| formula | system | method | remark | result |
|---|---|---|---|---|
| In2O3 in the amorphous phase | O atom (bonded to 4 In; 3.17 Å from the defect) at an O vacancy holding one H (charge +1; as H on metal; the missing O was bonded to 3 In; nearest metals In at 1.9 Å, In at 2.3 Å, In at 2.4 Å, In at 3.4 Å and In at 4.0 Å) | DFT-r2SCAN | not checked against measurements; a learned potential made the glass; without the cell's charged background, about 0.2 eV higher per unit of positive charge; with the core hole its sign may differ | initial-state O 1s binding-energy shift (relative to its element's mean in the defect-free film) -0.25 eV; initial-state O 1s binding-energy shift (relative to the same atom without the defect) 0.12 eV |
| amorphous InGaZnO4 of low density (5.53 g/cm³) | O atom (bonded to 1 In and 2 Ga; 3.08 Å from the defect) at interstitial H (charge -1; as H on metal; nearest metals Zn at 1.7 Å, In at 1.9 Å, Zn at 3.0 Å, Ga at 3.3 Å and Ga at 3.5 Å) | DFT-r2SCAN | not checked against measurements; a learned potential made the glass; usually not the lowest form at this charge; without the cell's charged background, about 0.2 eV higher per unit of positive charge; with the core hole its sign may differ | initial-state O 1s binding-energy shift (relative to its element's mean in the defect-free film) -0.31 eV; initial-state O 1s binding-energy shift (relative to the same atom without the defect) -0.10 eV |
| amorphous In-Ga-Zn-O (In:Ga:Zn = 1:1:2) | O atom (bonded to 2 Ga and 1 Zn; 3.11 Å from the defect) at an O vacancy (charge 0; the missing O was bonded to 1 In and 2 Ga; nearest metals Ga at 1.5 Å, Ga at 1.6 Å, In at 2.3 Å, Zn at 3.1 Å and Ga at 3.4 Å) | DFT-r2SCAN | not checked against measurements; a learned potential made the glass; with the core hole its sign may differ | initial-state O 1s binding-energy shift (relative to its element's mean in the defect-free film) -0.41 eV; initial-state O 1s binding-energy shift (relative to the same atom without the defect) 0.05 eV |
| amorphous indium-gallium oxide (3:1 In:Ga) | O atom (neighbours Ga at 1.86 Å (which has 4 O), Ga at 1.90 Å (4 O), In at 2.14 Å (6 O)), defect-free, quenched sample 1 | DFT-r2SCAN | not checked against measurements; a learned potential made the glass | initial-state O 1s binding-energy shift (relative to its element's mean in the defect-free film) 0.18 eV |
| amorphous gallium-zinc oxide (2:1 Ga:Zn) | O atom (bonded to 2 Ga and 1 Zn; 3.50 Å from the defect) at an O vacancy holding one H (charge +1; as H on metal; the missing O was bonded to 2 Ga and 1 Zn; nearest metals Ga at 1.8 Å, Zn at 2.0 Å, Ga at 2.5 Å, Zn at 3.1 Å and Ga at 3.3 Å) | DFT-r2SCAN | not checked against measurements; a learned potential made the glass; without the cell's charged background, about 0.2 eV higher per unit of positive charge; with the core hole its sign may differ | initial-state O 1s binding-energy shift (relative to its element's mean in the defect-free film) 0.27 eV; initial-state O 1s binding-energy shift (relative to the same atom without the defect) 0.03 eV |
| amorphous In-Ga-Zn oxide (In:Ga:Zn = 1:3:2) | O atom (neighbours Ga at 1.88 Å (which has 4 O), Ga at 1.90 Å (4 O), Ga at 1.99 Å (5 O); 3.3 Å from the defect) at an O vacancy (charge +2; the missing O was bonded to 1 In, 1 Ga and 1 Zn; nearest metals Zn at 2.4 Å, In at 2.5 Å, Ga at 2.8 Å, Zn at 3.1 Å and Zn at 3.3 Å) | DFT-r2SCAN | not checked against measurements; a learned potential made the glass; without the cell's charged background, about 0.2 eV higher per unit of positive charge; with the core hole its sign may differ | initial-state O 1s binding-energy shift (relative to its element's mean in the defect-free film) 0.29 eV; initial-state O 1s binding-energy shift (relative to the same atom without the defect) 0.72 eV |
| amorphous In-Ga-Zn-O (In:Ga:Zn = 2:1:2) | O atom (bonded to 2 In and 2 Zn; 2.45 Å from the defect) at an O vacancy holding one H (charge -1; as H on metal; the missing O was bonded to 3 In and 1 Ga; nearest metals Ga at 1.6 Å, In at 2.2 Å, In at 2.4 Å, In at 2.5 Å and Ga at 3.4 Å) | DFT-r2SCAN | not checked against measurements; a learned potential made the glass; the structure isn't a minimum in HSE06; it may ionize in a larger cell; metals trap two of the electrons, and in HSE06 such forms are almost never as stable as charge +1; without the cell's charged background, about 0.2 eV higher per unit of positive charge; with the core hole its sign may differ | initial-state O 1s binding-energy shift (relative to its element's mean in the defect-free film) -0.46 eV; initial-state O 1s binding-energy shift (relative to the same atom without the defect) -0.26 eV |
| amorphous In-Ga-Zn-O (In:Ga:Zn = 4:2:3) | O atom (bonded to 2 In and 2 Zn; 3.94 Å from the defect) at an O vacancy holding two H (charge 0; as two H on metals; the missing O was bonded to 3 In and 1 Zn; nearest metals Zn at 2.1 Å, In at 2.2 Å, In at 2.3 Å, In at 2.5 Å and Zn at 3.1 Å) | DFT-r2SCAN | not checked against measurements; a learned potential made the glass; with the core hole its sign may differ | initial-state O 1s binding-energy shift (relative to its element's mean in the defect-free film) 0.21 eV; initial-state O 1s binding-energy shift (relative to the same atom without the defect) 0.11 eV |
| amorphous gallium-zinc oxide (1:2 Ga:Zn) | O atom (bonded to 2 Ga and 2 Zn; 3.18 Å from the defect) at an O vacancy holding two H (charge +2; as one H on metal and a hydroxyl; the missing O was bonded to 2 Ga and 1 Zn; nearest metals Ga at 1.8 Å, Ga at 1.9 Å, Zn at 2.3 Å, Zn at 2.7 Å and Zn at 3.6 Å) | DFT-r2SCAN | not checked against measurements; a learned potential made the glass; without the cell's charged background, about 0.2 eV higher per unit of positive charge; with the core hole its sign may differ | initial-state O 1s binding-energy shift (relative to its element's mean in the defect-free film) 0.40 eV; initial-state O 1s binding-energy shift (relative to the same atom without the defect) 0.15 eV |
| amorphous In-Ga-Zn-O (In:Ga:Zn = 1:4:1) | O atom (bonded to 2 In and 1 Zn; to 2 In, 1 Ga and 1 Zn without the defect; 3.93 Å from the defect) at an O vacancy holding one H (charge -1; as H on metal; the missing O was bonded to 3 Ga; nearest metals Ga at 1.8 Å, Ga at 2.0 Å, Ga at 2.3 Å, In at 2.8 Å and Ga at 2.9 Å) | DFT-r2SCAN | not checked against measurements; a learned potential made the glass; metals trap two of the electrons, and in HSE06 such forms are almost never as stable as charge +1; includes a lasting rearrangement of the glass; without the cell's charged background, about 0.2 eV higher per unit of positive charge; with the core hole its sign may differ | initial-state O 1s binding-energy shift (relative to its element's mean in the defect-free film) -0.34 eV; initial-state O 1s binding-energy shift (relative to the same atom without the defect) -0.58 eV |
| amorphous In-Zn oxide (In:Zn = 1:5) | O atom (of a hydroxyl; neighbours Zn at 2.00 Å (which has 4 O), Zn at 2.07 Å (4 O), In at 2.22 Å (5 O); H at 0.983 Å; 0.98 Å from the defect) at an O vacancy holding two H (charge +2; as one H on metal and a hydroxyl; the missing O was bonded to 1 In and 3 Zn; nearest metals Zn at 1.9 Å, Zn at 2.2 Å, In at 2.3 Å, Zn at 2.8 Å and Zn at 3.1 Å) | DFT-r2SCAN | not checked against measurements; a learned potential made the glass; without the cell's charged background, about 0.2 eV higher per unit of positive charge; with the core hole its sign may differ | initial-state O 1s binding-energy shift (relative to its element's mean in the defect-free film) 1.39 eV; initial-state O 1s binding-energy shift (relative to the same atom without the defect) 1.38 eV |
| amorphous In-Ga-Zn-O (In:Ga:Zn = 4:1:1) | O atom (bonded to 4 In; 3.75 Å from the defect) at interstitial H (charge +1; as a hydroxyl; nearest metals In at 2.7 Å, In at 2.8 Å, In at 2.9 Å, In at 3.0 Å and In at 3.1 Å) | DFT-r2SCAN | not checked against measurements; a learned potential made the glass; includes a lasting rearrangement of the glass; without the cell's charged background, about 0.2 eV higher per unit of positive charge; with the core hole its sign may differ | initial-state O 1s binding-energy shift (relative to its element's mean in the defect-free film) -0.09 eV; initial-state O 1s binding-energy shift (relative to the same atom without the defect) -0.24 eV |
| amorphous In-Ga-Zn oxide (In:Ga:Zn = 2:1:1) | O atom (bonded to 2 In and 1 Ga; 3.08 Å from the defect) at interstitial H (charge -1; as H on metal; nearest metals In at 1.9 Å, In at 2.0 Å, Ga at 3.2 Å, Ga at 3.3 Å and In at 3.3 Å) | DFT-r2SCAN | not checked against measurements; a learned potential made the glass; usually not the lowest form at this charge; without the cell's charged background, about 0.2 eV higher per unit of positive charge; with the core hole its sign may differ | initial-state O 1s binding-energy shift (relative to its element's mean in the defect-free film) 0.38 eV; initial-state O 1s binding-energy shift (relative to the same atom without the defect) -0.06 eV |
| amorphous In-Ga-Zn-O (In:Ga:Zn = 2:2:1) | O atom (neighbours Ga at 1.84 Å (which has 4 O), In at 2.11 Å (5 O), In at 2.16 Å (5 O)), defect-free, quenched sample 4 | DFT-r2SCAN | not checked against measurements; a learned potential made the glass | initial-state O 1s binding-energy shift (relative to its element's mean in the defect-free film) -0.11 eV |
| amorphous indium-gallium oxide (1:1 In:Ga) | O atom (bonded to 4 In; 2.93 Å from the defect) at an O vacancy (charge 0; the missing O was bonded to 3 In and 1 Ga; nearest metals Ga at 1.8 Å, In at 1.8 Å, In at 2.2 Å, In at 2.5 Å and Ga at 3.3 Å) | DFT-r2SCAN | not checked against measurements; a learned potential made the glass; with the core hole its sign may differ | initial-state O 1s binding-energy shift (relative to its element's mean in the defect-free film) 0.11 eV; initial-state O 1s binding-energy shift (relative to the same atom without the defect) -0.06 eV |
| amorphous In-Ga-Zn oxide (In:Ga:Zn = 1:1:4) | O atom (bonded to 1 In and 3 Zn; 3.04 Å from the defect) at an O vacancy (charge 0; the missing O was bonded to 4 Zn; nearest metals Zn at 1.7 Å, Zn at 1.9 Å, Zn at 1.9 Å, Zn at 3.0 Å and In at 3.4 Å) | DFT-r2SCAN | not checked against measurements; a learned potential made the glass; with the core hole its sign may differ | initial-state O 1s binding-energy shift (relative to its element's mean in the defect-free film) 0.20 eV; initial-state O 1s binding-energy shift (relative to the same atom without the defect) -0.09 eV |